Calculated properties

We ran MS0 on PdSnF6 (R-3m) and found that its formation energy is -1.7 eV per atom.